DFT (r2SCAN) gives Co-site Cu in Ru$_5$Co (space group P$\bar{3}$m1, trigonal) (25% Cu) (remark: doubtful) a total spin moment m$_s$ of the cell of 4.931 μB. DFT (PBEsol) predicts that Li substituting for Si in Ni2SiO4 (space group Fd-3m) (1 in 4) has a total spin moment m$_s$ of the cell of 13 μB and a maximum local spin moment of 1.466 μB. rVV10 gives Hf-site vanadium (site 2 of 3) in Hf$_3$ZrS$_7$Se (space group Pm, monoclinic) (1 in 6) a total spin moment m$_s$ of the cell of 1 μB and a maximum local spin moment of 1.089 μB. DFT (PBEsol) predicts that neutral antisite Pb on the Se sublattice (site 4 of 4) in MgPb$_2$Se$_3$ (space group P$\bar{3}$m1, trigonal) (48-atom cell) (remark: doubtful) has a total spin moment m$_s$ of the cell of 0.333 μB and a maximum local spin moment of 0.092 μB. r2SCAN+rVV10 predicts that Bi-site Sn in BiCrS$_3$ (space group P$\bar{1}$, triclinic) (1 in 6) (remark: doubtful: the moment doesn't fit the electron count, so bands are partly filled on this k-mesh) has a total spin moment m$_s$ of the cell of 17.16 μB and a maximum local spin moment of 2.943 μB. DFT-LDA predicts that a neutral Pb-on-Se antisite (site 6 of 6) in MgPb3Sn2Se6 (space group P3m1) (36-atom cell) has a total spin moment m$_s$ of the cell of 0.001 μB and a maximum local spin moment of 0.000 μB. r2SCAN+D3(BJ) gives a neutral Y self-interstitial in BaY$_2$O$_4$ (space group Fd$\bar{3}$m, cubic) (28-atom cell) (remark: doubtful) a total spin moment m$_s$ of the cell of 0.963 μB. DFT (PBEsol) predicts that Ta substituting for Li (site 2 of 2) in hexagonal LiO (space group P63/mmc) (1 in 16) (remark: doubtful: the moment doesn't fit the electron count, so bands are partly filled on this k-mesh) has a total spin moment m$_s$ of the cell of 1.069 μB and a maximum local spin moment of 0.331 μB. DFT (PBEsol) predicts that S-site Bi in MgCd$_5$STe$_5$ (space group P3m1, trigonal) (1 in 4) has a total spin moment m$_s$ of the cell of 1 μB and a maximum local spin moment of 0.246 μB. DFT-LDA gives Ga-site Cd in ScZnGaO$_4$ (space group Imma, orthorhombic) (1 in 4) (remark: doubtful) a total spin moment m$_s$ of the cell of 0.440 μB and a maximum local spin moment of 0.060 μB. DFT-LDA predicts that a neutral missing Cs atom in double perovskite Cs$_2$NaBiCl$_6$ (30-atom cell) has a total spin moment m$_s$ of the cell of 0.974 μB and a maximum local spin moment of 0.068 μB. hybrid DFT (HSE06) predicts that Cd-site Ru in rocksalt CdS (1 in 27) (remark: doubtful) has a total spin moment m$_s$ of the cell of 0.000 μB and a maximum local spin moment of 0.000 μB. DFT (r2SCAN) predicts that Ga-site In (site 2 of 3) in U$_2$RuGa$_8$ (space group P4/mmm, tetragonal) (6.25% In) (remark: not the ground state; doubtful) has a total spin moment m$_s$ of the cell of 9.436 μB. DFT (r2SCAN) predicts that Sn substituting for Nb in ilmenite-type LiNbO3 (space group R-3) (1 in 8) has a total spin moment m$_s$ of the cell of 1 μB and a maximum local spin moment of 0.223 μB. DFT (PBEsol) predicts that a neutral Cd-on-Te antisite in Cd7Se5Te2 (space group I-4m2) (28-atom cell) (remark: doubtful: the moment doesn't fit the electron count, so bands are partly filled on this k-mesh) has a total spin moment m$_s$ of the cell of 0.531 μB and a maximum local spin moment of 0.057 μB. DFT (r2SCAN) gives a neutral Cd vacancy in Cd4OF6 (space group P42/nmc) (44-atom cell) a total spin moment m$_s$ of the cell of 2 μB and a maximum local spin moment of 0.902 μB.